crystal	symmetry	case	theory	remark	result
MgZr$_{6}$Bi$_{2}$	P$\bar{6}$2m, hexagonal	-	HSE	doubtful: it includes the strain energy of another functional's geometry	E$_{form}$ -0.25 eV/atom
La3W2N6	I4/mmm	neutral B interstitial, 33-atom cell	r²SCAN+SOC	-	DOS near E$_{F}$ (about ±0.4 eV) 0.252 states/eV per atom
hexagonal Sb2Te	P-3m1	Be substituting for Sb (site 1 of 3), 1 in 24	rVV10	-	DOS near E$_{F}$ (about ±0.4 eV) 0.206 states/eV per atom
TiGe$_{3}$O$_{8}$	P2/m, monoclinic	point defect $\mathrm{O_{i}}^{×}$, 48-atom simulation cell, with respect to the elemental phases	r²SCAN	-	E$_{form}$ 2.78 eV
RhIn4	P2/m	neutral In interstitial, 30-atom cell, In-rich	HSE	doubtful: it includes the strain energy of another functional's geometry	E$_{form}$ 0.62 eV
Rh3In	Pmmn	(100) surface, 9.0 Å film	rMS-RPBEl	-	E$_{vac}$ − E$_{F}$ 4.59 eV
Ag2CuIn4	C2/m	(100) surface, 11.9 Å film	HSE	doubtful: it includes the strain energy of another functional's geometry	E$_{surf}$ 0.71 J/m²
Ba$_{2}$NiZn (11$\bar{2}$0) surface	R3m, rhombohedral	t$_{film}$ = 8.7 Å	r²SCAN+rVV10	-	DOS near E$_{F}$ (about ±0.2 eV) 0.748 states/eV per atom
Hg$_{4}$ZnSe$_{4}$Te	Imm2, orthorhombic	-	PET-OMAD-S (machine-learned potential)	-	cell volume per atom 28.6 A^3/atom
Cd$_{4}$Zn$_{3}$S$_{7}$	Imm2, orthorhombic	point defect $\mathrm{Se_{S}}$ (site 1 of 7), dopant: Se, 14.3%	r²SCAN	-	calculated largest eigenvalue gap in the neighborhood of the Fermi level 1.588 eV; calculated energy gap between occupied and unoccupied states 1.588 eV
Cd$_{6}$ZnS$_{4}$Se$_{3}$	R3m, rhombohedral	point defect $\mathrm{V_{Cd}}^{×}$ (site 4 of 6), 42-atom simulation cell, with respect to the elemental phases	GGA-PBEsol	-	E$_{form}$ 3.86 eV
Ba$_{2}$Si	Pnma, orthorhombic	-	SevenNet-0+D3(BJ) (machine-learned potential)	doubtful: it relaxed to a cell whose proportions differ from the given one's by over 8%	cell volume per atom 37.5 A^3/atom
MgCN2	Pnma	(010) surface, 4.9 Å film	HSE	-	E$_{surf}$ 0.76 J/m²
Hf3Fe2In3	P31m	Cd substituting for In, 1 in 9	r²SCAN	-	lattice constant a 7.253 Å; c lattice constant 3.227 Å; doped-site bond distance d$_{avg}$, averaged over the 12 nearest neighbours 3.036 Å; relative variation of the volume per atom -0.224 %
Tl$_{2}$Cu$_{2}$ZrS$_{4}$	C2/m, monoclinic	point defect $\mathrm{S_{Cu}}^{×}$, supercell size: 27 atoms	HSE	doubtful	calculated largest eigenvalue gap in the neighborhood of the Fermi level 0.789 eV; net spin magnetisation per cell 0.265 μ_B; maximum spin magnetic moment on a single atom 0.032 μ_B
Ga2Se2Te	I41md	Pb substituting for Ga, 1 in 12	PET-OMat-S (machine-learned potential)	-	ΔE$_{sub}$ 1.19 eV
TaW4N5	Cm	Sb substituting for W (site 1 of 2), 1 in 12	r²SCAN	-	DOS near E$_{F}$ (about ±0.4 eV) 0.218 states/eV per atom
La$_{4}$Zn$_{3}$Bi$_{8}$	Fmm2, orthorhombic	point defect $\mathrm{Zn_{Bi}}^{×}$ (site 2 of 3), 30-atom simulation cell, with respect to the elemental phases	r²SCAN	doubtful	E$_{form}$ 1.44 eV
Ti$_{5}$Si$_{3}$	P6$_{3}$/mcm, hexagonal	point defect $\mathrm{Pt_{Ti}}$ (15-fold site), 1 out of 20	r²SCAN	-	DOS near E$_{F}$ (about ±0.4 eV) 0.679 states/eV per atom
Zr$_{4}$MoIn$_{3}$	P4/mmm, tetragonal	point defect $\mathrm{V_{In}}^{×}$ (13-fold site), 32-atom simulation cell, with respect to the elemental phases	PET-MAD-S 1.6 (machine-learned potential)	-	E$_{form}$ 1.85 eV
YCuSTe	P21/c	(010) surface, 7.4 Å film	SevenNet-0+D3(BJ) (machine-learned potential)	-	E$_{surf}$ 0.92 J/m²
SrCa2Al	P4/mmm	(110) surface, 8.0 Å film	r²SCAN	-	E$_{surf}$ 0.51 J/m²
CrRh3	P63/mmc	Ni substituting for Cr, 25% Ni	GGA-PBEsol	-	DOS near E$_{F}$ (about ±0.4 eV) 1.213 states/eV per atom; spin polarisation in the vicinity of the Fermi level 13.74 %; net spin magnetisation per cell 1.71 μ_B; maximum spin magnetic moment on a single atom 1.090 μ_B
Hg5S2Te3	I-4m2	As substituting for S, 1 in 10	HSE	doubtful: it includes the strain energy of another functional's geometry	ΔE$_{sub}$ 1.20 eV
CsSrCl$_{3}$	P4/mbm, tetragonal	point defect $\mathrm{Se_{Cl}}$ (2-fold site), 1 out of 18	MACE-MPA-0 (machine-learned potential)	-	ΔE$_{sub}$ 2.60 eV
Sc6ZnSe5	C2/m	-	r²SCAN	-	lattice constant a 6.704 Å; lattice constant b 11.60 Å; c lattice constant 6.697 Å; mass density 4.938 g cm⁻³; avg. NN distance r$_{NN}$ 2.676 Å; angle between the a and c axes of the conventional cell 109.5 °
InGa$_{2}$P$_{2}$Sb	Cm, monoclinic	point defect $\mathrm{Sb_{In}}^{×}$, supercell size: 36 atoms	r²SCAN	-	average outward displacement of the defect's nearest neighbors 0.125 Å; maximum host-atom displacement 0.290 Å
Pd$_{3}$Zn$_{2}$O$_{8}$	C2/m, monoclinic	point defect $\mathrm{Pd_{i}}^{×}$, supercell size: 26 atoms	r²SCAN	-	maximum host-atom displacement 0.237 Å
SrMgGa$_{4}$ (11$\bar{2}$0) surface	P$\bar{6}$m2, hexagonal	t$_{film}$ = 6.6 Å	r²SCAN+D3(BJ)	-	DOS near E$_{F}$ (about ±0.2 eV) 0.472 states/eV per atom
Ti$_{6}$NO$_{2}$	P$\bar{3}$1m, trigonal	-	GGA-PBEsol	-	lowest ω$_{opt}$(Γ) (< 0 if imaginary) 172.9 cm-1
CaSb	R3m	(11-20) surface, 4.8 Å film	HSE	-	calculated E$_{gap}$ 0.95 eV
CaLa$_{2}$Pt$_{2}$	P4/mbm, tetragonal	-	GGA-PBEsol	without LO-TO splitting	ω$_{max}$(Γ) 193 cm-1